First-principles data

formula, space group, system, functional, remark, result
cubic Li6PO5I, F-43m, -, DFT (r2SCAN), -, atomic volume 11.4 Å³/atom
SrMgZnN2, I4mm, -, vdW-DF-cx, without LO-TO splitting, highest-frequency Γ mode without LO–TO splitting 715 cm⁻¹
tetragonal Ga4GeSb2Te, I-42m, -, DFT (r2SCAN), -, atomic volume 27.7 Å³/atom
orthorhombic LaCo3Pd2, Cmmm, -, HISS, -, magnetic moment per atom 0.97 μ_B/atom
rhombohedral Sb3Ga2N4As, R3m, -, DFT (r2SCAN), -, ΔEf 0.30 eV atom⁻¹
monoclinic Ag5Sn, C2, "-3% (100) biaxial strain, out-of-plane dimension fixed", DFT (PBEsol), without LO-TO splitting, highest-frequency Γ mode without LO–TO splitting 196 cm⁻¹
cubic Sn3As4, P-43m, -, DFT (PBEsol), without LO-TO splitting, highest-frequency Γ mode without LO–TO splitting 219 cm⁻¹
hexagonal TaW2N3, P63mc, -, DFT (r2SCAN), -, D(E) averaged from about 0.4 eV below to about 0.4 eV above EF 0.652 states/eV per atom
rhombohedral Mo2N, R-3m, at 2 gigapascals, DFT (r2SCAN), -, D(E) averaged from about 0.2 eV below to about 0.2 eV above EF 0.534 states/eV per atom; average electron speed at the Fermi level 4.092 10⁵ m/s
Hg7SeTe6, R3m, -, Stillinger-Weber (force field), without LO-TO splitting, highest-frequency Γ mode without LO–TO splitting 200 cm⁻¹
SrPb3S4, Pm-3m, -, DFT (PBEsol), -, electron effective mass m* 0.12 mₑ
orthorhombic La4CuIn3, Pmm2, +0.5% axial strain in the [010] direction, hybrid DFT (HSE06), -, atomic volume 31.4 Å³/atom